First-principles data

Calculations on the tin-vacancy pair (Sn(In)–v(Zn)) in IGZO in P2/m, monoclinic (Ga and Zn ordered in rows, charge 0, spin 1/2, on the In site with 6 O at a mean 2.19 Å, about C1 symmetry, nucleus: Zn with 4 O at 1.97 to 1.99 Å, 1.99 Å from the atom with the most spin) with r2SCAN on HSE06 geometries (remark: this charge is never the stable one; the isotropic part lacks core polarization) yield an isotropic part of the zinc-67 hyperfine coupling of -16.4 MHz and a Zn-67 anisotropic HFCC A_dip (A∥ = A_iso + 2A_dip) of -1.64 MHz.
Calculations on substitutional silver on the zinc site (Ag(Zn)) in wurtzite zinc oxide in P63mc, hexagonal (charge +1, spin 1, about Cs symmetry, nucleus: Zn with 4 O at 1.95 to 2.01 Å, 3.41 Å from the atom with the most spin, mean of 2 alike) with r2SCAN on HSE06 geometries (remark: the isotropic part lacks core polarization) yield an isotropic part of the zinc-67 hyperfine coupling of -5.77 MHz and a Zn-67 anisotropic HFCC A_dip (A∥ = A_iso + 2A_dip) of -0.76 MHz.